Simulation summary

* NiPt4Zn3 (I4/mmm, #139): r2SCAN meta-GGA (remark: metallic, and in good metals electrons carry most of the heat) B/G 2.77, longitudinal acoustic velocity 4.43 km/s, transverse acoustic velocity 2.19 km/s, average speed of sound 2.45 km/s, θ_Debye 304 K, minimal lattice thermal conductivity (k_min) 0.85 W/mK
* CaCu2S2 (P-3m1, #164): r2SCAN meta-GGA B/G 2.21, longitudinal acoustic velocity 5.46 km/s, transverse acoustic velocity 2.90 km/s, average speed of sound 3.24 km/s, θ_Debye 374 K, minimal lattice thermal conductivity (k_min) 0.94 W/mK
* Ti4ZnC2Bi (P-6m2): r2SCAN meta-GGA (remark: metallic, and in good metals electrons carry most of the heat) B/G 1.67, longitudinal acoustic velocity 5.74 km/s, transverse acoustic velocity 3.31 km/s, average speed of sound 3.67 km/s, θ_Debye 445 K, minimal lattice thermal conductivity (k_min) 1.1 W/mK
* Ca3Pt4As4 (Pmmm, #47): r2SCAN meta-GGA (remark: metallic, and in good metals electrons carry most of the heat) B/G 3.73, longitudinal acoustic velocity 3.86 km/s, transverse acoustic velocity 1.71 km/s, average speed of sound 1.93 km/s, θ_Debye 212 K, minimal lattice thermal conductivity (k_min) 0.55 W/mK
* BaPt3Au2 (P6/mmm, #191): r2SCAN meta-GGA (remark: metallic, and in good metals electrons carry most of the heat) B/G 2.54, longitudinal acoustic velocity 3.72 km/s, transverse acoustic velocity 1.89 km/s, average speed of sound 2.12 km/s, θ_Debye 231 K, minimal lattice thermal conductivity (k_min) 0.56 W/mK
* ScTiGe (P4/nmm): r2SCAN meta-GGA (remark: metallic, and in good metals electrons carry most of the heat) B/G 1.61, longitudinal acoustic velocity 6.20 km/s, transverse acoustic velocity 3.61 km/s, average speed of sound 4.01 km/s, θ_Debye 450 K, minimal lattice thermal conductivity (k_min) 1.1 W/mK
* Ba2Mg5Ag4 (Fmmm, #69): r2SCAN meta-GGA (remark: metallic, and in good metals electrons carry most of the heat) B/G 3.27, longitudinal acoustic velocity 3.28 km/s, transverse acoustic velocity 1.53 km/s, average speed of sound 1.72 km/s, θ_Debye 171 K, minimal lattice thermal conductivity (k_min) 0.39 W/mK
* Ru2Zn3Sn2 (Pnma, #62): r2SCAN meta-GGA (remark: metallic, and in good metals electrons carry most of the heat) B/G 1.93, longitudinal acoustic velocity 4.95 km/s, transverse acoustic velocity 2.74 km/s, average speed of sound 3.05 km/s, θ_Debye 356 K, minimal lattice thermal conductivity (k_min) 0.89 W/mK